Simulation summary

formula, space group, case, functional, result
orthorhombic YGeSbTe4, Pnma, temperature: 300, r²SCAN+rVV10, lattice thermal conductivity in its best direction at 300 K by the Boltzmann equation in r2SCAN 1.46 W/(m K); mean lattice thermal conductivity with one isotope of each element at 300 K by the Boltzmann equation in r2SCAN 0.96 W/(m K); share of the heat-carrying phonons' scattering that is by four-phonon collisions at 300 K by the Boltzmann equation in r2SCAN 11.0 %; free path beyond which half of the heat is carried at 300 K by the Boltzmann equation in r2SCAN 13.7 nm; lattice thermal conductivity along a at 300 K by the Boltzmann equation in r2SCAN 0.65 W/(m K); lattice thermal conductivity along b at 300 K by the Boltzmann equation in r2SCAN 1.46 W/(m K)
cubic ordered Ge0.9375Si0.0625, F-43m, -, DFT-r2SCAN, volume 22.6 Å³/atom
Al2SiAs2Se2, P-42m, -, r²SCAN+rVV10, net magnetic moment 0.00 μB/atom
rhombohedral Mo4Nb3(01-15), R-3m, -, DFT-r2SCAN, surface energy 3.21 J/m2
tetragonal RhSc6N4(114), I4/mmm, -, DFT-r2SCAN, surface energy 1.56 J/m2
hexagonal PbNaP, P6_3mc, -, rev-vdW-DF2, net magnetic moment 0.00 μB/atom
rhombohedral Mg7Sc3N2, R-3m, -, DFT-r2SCAN, largest atomic moment 0.27 μB; magnetisation 0.00 T; size of the spin polarisation at Fermi level 0.00 %; lead of parallel spins over the best other order -27 meV per magnetic atom
monoclinic Ga6Rh, C2/c, -, DFT-r2SCAN, net magnetic moment 0.00 μB/atom